r²SCAN gives ZrPdHg (space group Pnma) an elastic shear modulus of 42 GPa and a Young's modulus of elasticity of 115 GPa.
r²SCAN gives CsPd4TeSe (space group Amm2) an elastic shear modulus of 18 GPa and a Young's modulus of elasticity of 47 GPa.
r2SCAN+rVV10 gives Rb4Y2CdHfO8 (space group C2/m) an elastic shear modulus of 51 GPa and a Young's modulus of elasticity of 130 GPa.
r²SCAN predicts that Pr2Ni2Pb (space group Cmmm) has an elastic shear modulus of 21 GPa and a Young's modulus of elasticity of 57 GPa.
r²SCAN predicts that Li2LaGdNb20O32 (space group P1) has an elastic shear modulus of 61 GPa and a Young's modulus of elasticity of 159 GPa.
r²SCAN predicts that Sr3Nb4O12 (space group Pmma) has an elastic shear modulus of 95 GPa and a Young's modulus of elasticity of 242 GPa.
r²SCAN gives Ta2V3S8 (space group C2/m) an elastic shear modulus of 50 GPa and a Young's modulus of elasticity of 122 GPa.
r²SCAN gives NaMoO3 (space group Pnma) an elastic shear modulus of 96 GPa and a Young's modulus of elasticity of 234 GPa.
r²SCAN predicts that Na2CaOs4P4 (space group I4/mmm) has an elastic shear modulus of 54 GPa and a Young's modulus of elasticity of 135 GPa.
r2SCAN+rVV10 gives Sr23MoSi7PO8 (space group Pm) an elastic shear modulus of 35 GPa and a Young's modulus of elasticity of 86 GPa.
r2SCAN+rVV10 gives Sc3ZrGaSi2Te (space group Cmcm) an elastic shear modulus of 54 GPa and a Young's modulus of elasticity of 131 GPa.
r²SCAN gives CsZr4Ga2Sb2 (space group Cmmm) an elastic shear modulus of 39 GPa and a Young's modulus of elasticity of 97 GPa.
r²SCAN gives CsY4SnSe4 (space group R-3m) an elastic shear modulus of 30 GPa and a Young's modulus of elasticity of 76 GPa.
r²SCAN gives NiGeAs (space group Pmn2_1) an elastic shear modulus of 74 GPa and a Young's modulus of elasticity of 185 GPa.
r²SCAN predicts that Ni5Ge (space group Cmme) has an elastic shear modulus of 81 GPa and a Young's modulus of elasticity of 216 GPa.
r²SCAN gives Ba2CaZrH2O4 (space group P4/mbm) an elastic shear modulus of 55 GPa and a Young's modulus of elasticity of 137 GPa.
r2SCAN+rVV10 gives Nb4In2SnB2 (space group P-6m2) an elastic shear modulus of 60 GPa and a Young's modulus of elasticity of 158 GPa.
r2SCAN+U+rVV10 gives Li2V4O11 (space group P-1) an elastic shear modulus of 12 GPa and a Young's modulus of elasticity of 31 GPa.
r²SCAN gives RbLi2Au4 (space group P4/mmm) an elastic shear modulus of 17 GPa and a Young's modulus of elasticity of 47 GPa.
r²SCAN gives Ca2CoAlCr2O8 (space group P2_1/c) an elastic shear modulus of 121 GPa and a Young's modulus of elasticity of 301 GPa.
r²SCAN gives Ba2ScReO6 (space group Fm-3m) an elastic shear modulus of 86 GPa and a Young's modulus of elasticity of 219 GPa.
r²SCAN predicts that CsCdIn2As3 (space group P4_2/mmc) has an elastic shear modulus of 13 GPa and a Young's modulus of elasticity of 36 GPa.
r²SCAN gives Sr3PtZr2O9 (space group P2_1/c) an elastic shear modulus of 84 GPa and a Young's modulus of elasticity of 216 GPa.
r²SCAN predicts that Rb2Hf6N9 (space group P-31m) has an elastic shear modulus of 57 GPa and a Young's modulus of elasticity of 147 GPa.
GGA-PBEsol gives Cu8TiTe4I4 (space group F-43m) an elastic shear modulus of 19 GPa and a Young's modulus of elasticity of 52 GPa.
r2SCAN+rVV10 gives Ca2GeS3 (space group P-3m1) an elastic shear modulus of 44 GPa and a Young's modulus of elasticity of 107 GPa.
r²SCAN gives Y2ScTiGe2 (space group Pccm) an elastic shear modulus of 57 GPa and a Young's modulus of elasticity of 139 GPa.
r²SCAN gives Zr2TiVN4 (space group R-3m) an elastic shear modulus of 167 GPa and a Young's modulus of elasticity of 409 GPa.
r²SCAN gives Ti3TaAl2 (space group P-6m2) an elastic shear modulus of 81 GPa and a Young's modulus of elasticity of 204 GPa.
r²SCAN gives Zr2O (space group P6_3/mmc) an elastic shear modulus of 83 GPa and a Young's modulus of elasticity of 212 GPa.
r2SCAN+rVV10 gives MgZnAs2 (space group C2/m) an elastic shear modulus of 30 GPa and a Young's modulus of elasticity of 78 GPa.
r²SCAN predicts that Ba8Bi2O11 (space group P-1) has an elastic shear modulus of 23 GPa and a Young's modulus of elasticity of 60 GPa.